MgBeSn2P4 in I-4, Be-site Al, in the growth regime where the defect forms most readily by r2SCAN with HSE06 band edges (remark: further charges may be stable) => formation energy with Fermi level in mid gap 0.03 eV
cadmium germanium nitride in I-42d, Ge vacancy by r2SCAN with HSE06 band edges => transition level above valence band (+4/+2) 0.51 eV, transition level below conduction band (+4/+2) 1.51 eV
rutile GeO2 in P42/mnm, F on O's site next to interstitial H by HSE06 => net spin moment (charge +2) 0 μB
MgVO2 in R-3m, (10-14) surface, ending in MgVO2 over MgVO2 by r2SCAN+U => moment within spheres of topmost atoms (V) 2.20 μB
InAlO3 in P63/mmc, Al-site Mg by r2SCAN with HSE06 band edges (remark: further charges may be stable) => emission width at 300 K (electron capture at charge 0) 0.68 eV
SrMg9Ga3 in C2/m, (001) surface, ending in half a plane of MgGa over 2 Mg by r2SCAN => tensile surface stress averaged over directions 0.9 N/m
InGa3O6 in Cm, Mg on Ga's site, site 2a at 0.49 0 0.52 by r2SCAN with HSE06 band edges (remark: The perfect crystal gains by a distortion that a defect or a carrier set off in another calculation, so it is probably unstable at 0 K, and these numbers are for the undistorted form) => transition level above valence band (0/-1) 1.54 eV, transition level below conduction band (0/-1) 1.81 eV
La6P5F(131) in C2/m, La6P5F-terminated, with La6P5F beneath by r2SCAN+rVV10 => surface energy 0.82 J/m2
KBi4F13 in I-4, F vacancy, growth environment most conducive to this defect, lattice site 2c (0, 0.5, 0.25) by r2SCAN with HSE06 band edges (remark: further charges may be stable) => formation energy with Fermi level in mid gap -0.19 eV
chalcopyrite silver aluminum telluride, Ag vacancy by HSE06 => transition level above valence band (0/-1) 0.07 eV, transition level below conduction band (0/-1) 2.05 eV
Ra2B5O9I in Pnn2, I vacancy, site 2b at 0 0.5 -0.13, in the growth that favours it most by r2SCAN with HSE06 band edges => formation energy with Fermi level at valence band top (charge +1) -2.77 eV, formation energy with Fermi level at valence band top (charge 0) 0.78 eV, formation energy with Fermi level at valence band top (charge -1) 5.87 eV
Ag2VF6(001) in P42/mnm, Ag-terminated, with 2 F beneath, from the bulk band edges by r2SCAN+U => ionization energy 5.90 eV
La2MnPt3Si4(112) in P-4m2, Pt-terminated, with Si beneath by r2SCAN => moment within spheres of topmost atoms (Mn) 3.70 μB
chalcopyrite InAlAs2 in I-42d, Al vacancy by r2SCAN+rVV10 with HSE06 band edges (remark: further charges may be stable) => unpaired electrons (charge +1) 0.00, unpaired electrons (charge -2) 1, unpaired electrons (charge -3) 0.00
Ti3TaN4 in Pm-3m, Ta and Ti on each other's sites, charge: 0 by r2SCAN => energy to exchange two nearby atoms 0.08 eV
ScRhZn4 in F-43m, (110) surface, ending in 2 Zn over ScRhZn2, from the bulk band edges by r2SCAN => ionization energy 3.77 eV
La5ZnTe4(100) in I4/m, terminated by a half layer of LaTe, with Te beneath by r2SCAN+rVV10 => work function 2.88 eV
MoMn2P12(20-1) in C2/c, P-terminated, with P, P and P beneath by r2SCAN => surface energy 1.62 J/m2
Ba3Lu4O9(0001) in R32, Lu-terminated, with 3 O beneath, from the bulk band edges by r2SCAN => electron affinity -1.53 eV
Y3GaO6(110) in Cmc21, O-terminated, with Y beneath by r2SCAN => surface energy 1.12 J/m2
Na2Pd3O4(011) in Immm, terminated by a half layer of Pd, with O beneath, from the bulk band edges by r2SCAN => ionization energy 4.05 eV
RbK2PdF5 in P4/mbm, (100) surface, ending in K over 2 F, from the bulk band edges by r2SCAN => electron affinity 2.84 eV
CaF2 in Fm-3m, Na on Ca's site next to a vacancy of Ca by HSE06 (remark: Na_Ca–v_Ca(-3) may not be converged) => binding energy (positive if they attract) (Fermi level at mid-gap) -1.02 eV, binding energy (positive if they attract) (Fermi level at the conduction band's bottom) -1.02 eV
orthorhombic barium germanate, Ba-site La by r2SCAN with HSE06 band edges => unpaired electrons (charge +1) 0.00, unpaired electrons (charge 0) 1, unpaired electrons (charge -1) 0.00